Simulation summary

We ran DFT-PBEsol on a neutral Ru monovacancy (next to 3 In and 6 La) in LaRuIn (P31m) (27-atom simulation cell, with respect to the elemental phases) and found that its formation energy is -0.17 eV. When a neutral O monovacancy (next to 1 Hf and 2 Ti) in Hf2TiVO8 (Pmmm) (36-atom simulation cell, with respect to the elemental phases) is calculated with r²SCAN+rVV10, the formation energy is 4.77 eV. We ran r²SCAN+SOC on a neutral Mg monovacancy (site 2 of 2) in Mg3La4 (Cmmm) (28-atom supercell, Mg-rich conditions) (remark: doubtful: it includes the strain energy of another functional's geometry) and found that its formation energy is 0.97 eV. When neutral Cu on the Hf site in Hf3RhCoCuAl3 (P-6) (27-atom simulation cell, with respect to the elemental phases) is calculated with DFT-r2SCAN, the formation energy is 2.29 eV. When a neutral Cs monovacancy (17-fold site) in CsSiTe3 (Cc) (40-atom simulation cell, with respect to the elemental phases) is calculated with DFT-HSE06 (remark: doubtful: it includes the strain energy of another functional's geometry), the formation energy is 3.30 eV. We ran DFT-HSE06 on a neutral Zr monovacancy (next to 1 Hf, 12 Zn and 3 Zr) in HfZr2NbZn8 (Cm) (36-atom simulation cell, with respect to the elemental phases) (remark: doubtful: it includes the strain energy of another functional's geometry) and found that its formation energy is 1.51 eV. We ran DFT-r2SCAN on neutral Ge on the Si site in MoGeSi (P4/nmm) (24-atom simulation cell, with respect to the elemental phases) and found that its formation energy is 0.76 eV. We ran SCAN+rVV10 on a neutral H interstitial in RbYIn2Cl6 (R3) (30-atom cell, from the pure elements) (remark: doubtful: it includes the strain energy of another functional's geometry) and found that its formation energy is 1.51 eV.